When a surface Hf atom (bonded to 6 O, and to N of the adsorbate; 1.9 Å below the adsorbate-free surface's top heavy atom) beside reacted Hf(NMe2)4 (split into C6H19HfN3 (with H from the slab, on Hf and O) and C2H7N (with H from the slab, with no bond to the surface)) on hydroxylated m-HfO2(-111) termination (per nm²: 2.3 terminal OH, 2.3 μ-OH, 2.3 H2O) (coverage 0.76 × 10¹⁴ cm⁻²) is calculated with PBEsol ΔSCF on r2SCAN+rVV10 geometries (remark: its lab check passed, but had no case like this; its calibration, in a metal, may not carry over; other products may be lower; less sure for a transition metal in a compound), the Hf 4f7/2 core ionization energy (relative to the vacuum level of the surface with no adsorbate, calibrated using one experimental peak) is 20.43 eV.